First-principles data

The (010) surface of MoW$_5$ (Cmmm, no. 65) (6.8-Å-thick slab) was studied in SevenNet-0 (machine-learned potential), where its surface energy γ equals 3.90 J/m².
HfPtSe2Te2 (Pm) was studied in PBE+D3(BJ), where its formation energy per atom equals -0.65 eV per atom.
Within DFT (LDA), a neutral S interstitial in Zn4SSeTe2 (P-42m, tetragonal) (32-atom cell, chemical potentials of the pure elements) (remark: doubtful: it includes the strain energy of another functional's geometry) is found to have a defect formation enthalpy ΔH$_f$ of 0.26 eV.
fcc aluminum was studied in DFT-r2SCAN, where its density of states within about 0.2 eV of the Fermi energy equals 0.349 states/eV per atom and its average Fermi velocity equals 15.40 10⁵ m/s.
Bi substituting for Mg in SrMg2FeH8 (P-3m1) (1 in 6) was studied in PW91 (remark: doubtful: it includes the strain energy of another functional's geometry), where its substitution energy E$_{sub}$ equals 3.94 eV.
Within MACE-MPA-0+D3(BJ) (machine-learned potential), a nanosheet of ReMnS$_4$ (P$\bar{1}$, no. 2) (1 layer thick) is found to have a formation energy per atom of -0.51 eV per atom.
A neutral C-site vacancy (next to 3 Mo and 3 W) in MoW$_2$C$_3$ (P$\bar{6}$m2, no. 187) (pure-element reservoirs, 24-atom supercell) was studied in LAK (remark: doubtful: it includes the strain energy of another functional's geometry), where its defect formation enthalpy ΔH$_f$ equals 2.57 eV.
Cd incorporated on the Na sublattice (site 1 of 2) in sodium octafluoroprotactinate(V) (Na$_3$PaF$_8$) (I4/mmm, no. 139) (1-in-6 replacement) was studied in DFT-PBEsol, where its total magnetization of the cell equals 1 μB and its largest local spin magnetic moment μ$_{spin}$ equals 0.401 μB.
Within MACE-MPA-0 (machine-learned potential), GaAl$_3$In$_4$P$_8$ (P3m1, no. 156) is found to have a formation energy per atom of -0.38 eV per atom.
Within WC, the (010) surface of SiGe$_2$N$_4$ (P2$_1$/m, no. 11) (6.0-Å-thick slab) is found to have an electron affinity (EA) of 4.68 eV.
Within SCAN, Nb$_2$TaZr$_2$N$_5$ (Imm2, no. 44) (remark: doubtful: it includes the strain energy of another functional's geometry) is found to have a formation energy per atom of -1.40 eV per atom.
A neutral Sr-on-Ta antisite in double perovskite Sr2AlTaO6 (Fm-3m) (40-atom cell, from the pure elements) was studied in DFT-PBE, where its defect formation enthalpy ΔH$_f$ equals 10.85 eV.
Within DFT-PBEsol, VInLi$_2$Na$_2$O$_6$ (Cm, no. 8) is found to have a volume per atom of 14.4 Å³/atom.
Within DFT-PBEsol, the (111) surface of α-iron (7.2-Å-thick slab) is found to have a magnetic moment per atom of 2.36 μB/atom.
Within RPBE+D3, GaInNAs (P3m1, no. 156) is found to have a density of states within about 0.2 eV of the Fermi energy of 0.294 states/eV per atom.
Within PBE+D3(BJ), Ga3Al3Sb2P4 (Cm) (remark: doubtful: it includes the strain energy of another functional's geometry) is found to have a mixing energy relative to GaAlP$_2$ and GaAlSb$_2$ in the Cm structure of 31.79 meV per atom.
The (110) surface of PdPt (I4$_1$/amd, no. 141) (8.4-Å-thick slab) was studied in DFT-PBE, where its surface energy γ equals 1.80 J/m².
Within DFT-PBE, Al$_6$CuPt$_2$ (P$\bar{3}$m1, no. 164) is found to have a wavenumber of the lowest-lying optical phonon at the Brillouin zone centre (negative if imaginary) of 67.17 cm-1.
Within DFT-PBE, GeCSi$_{10}$ (Cm, no. 8) is found to have a mean separation ⟨d⟩ between germanium and its 4 closest neighbors of 2.325 Å and a mean separation ⟨d⟩ between carbon and its 4 closest neighbors of 2.008 Å.
Within PBE+D3(BJ), a neutral F interstitial defect in In$_2$SbBi (P4mm, no. 99) (pure-element reservoirs, 32-atom supercell) is found to have a defect formation enthalpy ΔH$_f$ of -2.20 eV.
CoNiSi4 (P4/mmm) was studied in DFT-PBEsol, where its cell length a equals 3.768 Å, its unit cell dimension c equals 5.341 Å, its ρ$_{calc}$ equals 5.036 g/cc, its ⟨d$_{NN}$⟩ equals 2.301 Å and its minimum nearest-neighbour distance equals 2.297 Å.
Within DFT-PBE, In$_3$Cd (P6$_3$/mmc, no. 194) is found to have a volume per atom of 26.3 Å³/atom.
Within DFT-PBEsol, a neutral Cu vacancy (4-fold site) in SrCu2Sb2 (P4/nmm) (30-atom cell) is found to have a density of states within about 0.4 eV of the Fermi energy of 0.308 states/eV per atom.
Within r²SCANh, a neutral O interstitial defect in ThNa$_2$F$_6$ (P$\bar{6}$2m, no. 189) (27 atoms/cell) is found to have a calculated maximum gap around the Fermi energy of 5.576 eV and a calculated E$_{LUMO}$ − E$_{HOMO}$ of 5.576 eV.
Within PBEsol+D3, a neutral missing phosphorus atom in K4ZnP2 (R-3m) (28-atom cell, chemical potentials of the pure elements) (remark: doubtful: it includes the strain energy of another functional's geometry) is found to have a defect formation enthalpy ΔH$_f$ of 2.76 eV.
The (11-20) surface of Ca2SbBr (P-6m2) (5.3 Å film) was studied in AM05, where its valence band maximum below the vacuum level equals 3.93 eV.
Within HSE06@PBE, a neutral Cd interstitial in MgCdZn2O4 (P3m1) (32-atom cell) is found to have a calculated maximum gap around the Fermi energy of 1.203 eV and a calculated E$_{LUMO}$ − E$_{HOMO}$ of 0.853 eV.
Sn incorporated on the In sublattice in InSc$_2$YN$_4$ (I$\bar{4}$m2, no. 119) (1-in-4 replacement) was studied in DFT-PBE, where its cell length a equals 4.679 Å, its unit cell dimension c equals 9.367 Å, its ⟨d$_{NN}$⟩ (dopant site, 6-fold coordination) equals 2.353 Å and its atomic volume change ΔΩ/Ω$_0$ equals 0.322 %.
Within DFT-PBE, Co incorporated on the Al sublattice in spinel Al$_2$HgS$_4$ (Co doping level: 25%) is found to have a calculated maximum gap around the Fermi energy of 0.637 eV and a calculated E$_{LUMO}$ − E$_{HOMO}$ of 0.637 eV.
The (110) surface of NbHfC$_2$ (P4/mmm, no. 123) (6.8-Å-thick slab) was studied in SevenNet-0 (machine-learned potential), where its surface energy γ equals 1.75 J/m².
Within DFT-PBE, the (111) surface of face-centered cubic silver (12.0-Å-thick slab) is found to have a ⟨d$_{NN}$⟩ of 2.915 Å, a film thickness measured between the outermost atomic centers of 9.494 Å and a minimum nearest-neighbour distance of 2.912 Å.
The (100) surface of AgLaSb$_2$ (P4/nmm, no. 129) (4.4-Å-thick slab) was studied in DFT-PBEsol, where its ⟨d$_{NN}$⟩ equals 2.908 Å, its film thickness measured between the outermost atomic centers equals 3.872 Å and its minimum nearest-neighbour distance equals 2.756 Å.